Computed values

Formula; System; Method; Remark; Result
amorphous ternary oxide containing indium and zinc in a mole ratio of 5 to 1; "O atom (neighbours In at 2.11 Å (which has 5 O), In at 2.12 Å (5 O), In at 2.23 Å (6 O), In at 2.27 Å (6 O); 3.8 Å from the defect) at an O vacancy (charge +2; the missing O was bonded to 3 In; nearest metals In at 1.9 Å, In at 2.1 Å, In at 3.0 Å, In at 3.6 Å and In at 3.7 Å)"; HSE06 on r²SCAN geometries; "such values missed their lab check; a learned potential made the glass; includes a lasting rearrangement of the glass"; "C_Q(¹⁷O) 4.13 MHz; electric field gradient asymmetry parameter 0.66"
OH-terminated α-Al2O3(0001) with 15.3 bridging OH nm⁻²; "band of the O-H stretch of hydrogen-bonded OH bonded to two Al and Ti (the higher in wavenumber of 2 such; one mode per cell) at the reacting site after the step O-SiMe3* + TiCl4 → O-TiCl3* + SiMe3Cl (earlier: SiMe3(NMe2) binds at O-H and loses NMe2 as HNMe2), 1.4 nm² cell"; PBEsol; "not checked against measurements; the product may have lower forms"; per-cell infrared absorption intensity for light polarized normal to the surface 4.0 km/mol
reaction Ru(cymene)(tmm)* → Ru(CH2C(CH)CH2)(cymene)* + H* on Ru(0001) precovered with 3.8 NH per nm²; 1.59 nm² cell, cymene: p-cymene, tmm: trimethylenemethane; harmonic transition-state theory on RPBE//rev-vdW-DF2; "may be too fast, as any rise to the separated fragments isn't counted; the reactant is unbound in this method, so this means little"; "log10 of the forward rate constant in s⁻¹ at 200 °C 13.0; log10 of the forward rate constant in s⁻¹ at 300 °C 13.1; log10 of the forward rate constant in s⁻¹ at 400 °C 13.1"
gaseous Y(NHMe)3⁻; doublet, anion of: tris(methylamido)yttrium; ωB97X-D3(BJ); -; ZPE 4.264 eV